formula, method, remark, adhesion energy [meV/Å^2], d_int [Å], interfacial dipole [eV]
tungsten disulfide/zirconium nitride chloride bilayer, r²SCAN+rVV10, -, 15.0, 3.38, 0.0803
tin monoxide/tungsten disulfide bilayer, r²SCAN+rVV10, -, 13.4, 3.77, -0.0904
MoTeSe on GaSe, r²SCAN+rVV10, -, 14.6, 3.55, 0.0419
HfSe3 on ZrNCl, r²SCAN+rVV10, -, 13.9, 3.44, 0.0410
GaS on SbI3, r²SCAN+rVV10, -, 10.5, 3.62, 0.00399
Mo0.25W0.75Se2 on MoTeS, r²SCAN+rVV10, -, 17.6, 3.42, -0.0880
PtTeS/HfSSe bilayer, r²SCAN+rVV10, -, 14.6, 3.32, 0.106
phosphorene on ZrS2, r²SCAN+rVV10, "unreliable, as it has next to no gap", 16.4, 3.39, -0.122
WSTe/tungsten disulfide bilayer, r²SCAN+rVV10, -, 18.5, 3.68, -0.109
MoTe2 on GeH, r²SCAN+rVV10, -, 9.88, 2.91, -0.0155
AlOCl on WSeTe, r²SCAN+rVV10, -, 12.9, 3.69, -0.110
cadmium chloride/WSSe bilayer, r²SCAN+rVV10, -, 12.6, 3.48, -0.0492